We ran PBEsol on monoclinic Bi₂YInO₆ (Pc, #7) (under biaxial strain of +1.2% in the (001) plane) (remark: doubtful) and found that its effective mass of electrons is 0.67 m_e.

We ran mBJ on rhombohedral Pb₂ScBiO₆ (R3̄, #148) and found that its effective mass of electrons is 0.56 m_e.

We ran r²SCAN+rVV10 on monoclinic Ge₂TiCl₇F (Cm, #8) (remark: doubtful) and found that its effective mass of electrons is 1.82 m_e.

We ran WC on tetragonal LaAgF₄ (P4/mmm, #123) and found that its effective mass of electrons is 0.56 m_e.

When Pb2HgS2Cl2 (C2/m) (+3% biaxial strain in the (001) plane, other dimensions held) is calculated with r²SCAN, the effective mass of electrons is 0.56 m_e.

When orthorhombic silver metasilicate (Ag₂SiO₃) (P2₁2₁2₁, #19) is calculated with r²SCAN, the effective mass of electrons is 0.50 m_e.

When rhombohedral Mg₃ZnSTe₃ (R3m, #160) is calculated with PBEsol, the effective mass of electrons is 0.15 m_e.

We ran r²SCAN on orthorhombic Cd₃HgTe₄ (Fmm2, #42) ([110] axis strained uniaxially by +0.75%) and found that its effective mass of electrons is 0.06 m_e.

We ran r²SCAN on orthorhombic Rb₂K₂Zn₂SnSi (Amm2, #38) and found that its effective mass of electrons is 1.15 m_e.

We ran r²SCAN+rVV10 on orthorhombic K₇NaO₄ (Imm2, #44) and found that its effective mass of electrons is 0.40 m_e.

When monoclinic Be₄Mg₂SeTe₅ (Cm, #8) is calculated with LAK (remark: doubtful), the effective mass of electrons is 0.41 m_e.

We ran AM05 on MgGa2Te4 (Aem2) and found that its effective mass of electrons is 0.26 m_e.

We ran v2-sregTM on YInCl6 (C2/c) and found that its effective mass of electrons is 0.93 m_e.

We ran r²SCAN+rVV10 on orthorhombic boron nitride (BN) (Fmm2, #42) (under +3% shear between [100] and [010]) and found that its effective mass of electrons is 0.45 m_e.

When MgZrTe2 (P63/mmc) is calculated with LDA (remark: doubtful: the gap is so narrow that the bands may be inverted), the effective mass of electrons is 0.42 m_e.

We ran OFR2 on SbGaO3 (Cm) and found that its effective mass of electrons is 0.47 m_e.

We ran PBEsol on Na2ZnSnSe4 (I-42m) (at 2 GPa) (remark: doubtful) and found that its effective mass of electrons is 0.40 m_e.

When orthorhombic WGeO₄ (Pnna, #52) (under biaxial strain of -1% in the (001) plane) is calculated with r²SCAN, the effective mass of electrons is 1.67 m_e.

We ran r²SCAN on chalcopyrite AgGaS2 (I-42d) (-0.8% biaxial strain in the (100) plane) and found that its effective mass of electrons is 0.18 m_e.

When monoclinic Ca₂SOCl₂ (C2, #5) is calculated with HSE06+D3, the effective mass of electrons is 0.72 m_e.

We ran r²SCAN on trigonal Ba₂CoZnO₂S₂ (P3m1, #156) (under biaxial strain of +1.2% in the (0001) plane) and found that its effective mass of electrons is 2.53 m_e.

When monoclinic MgCd₂Te₃ (C2, #5) (under +1.5% shear between [100] and [010]) is calculated with optB88-vdW, the effective mass of electrons is 0.08 m_e.

We ran PBEsol on orthorhombic Ga₆AlPSb₆ (Imm2, #44) (under biaxial strain of -1% in the (001) plane) (remark: doubtful: the gap is so narrow that the bands may be inverted) and found that its effective mass of electrons is 0.03 m_e.

When monoclinic Hg₃Bi₂S₂Cl₈ (C2/m, #12) is calculated with r²SCAN+D4, the effective mass of electrons is 1.42 m_e.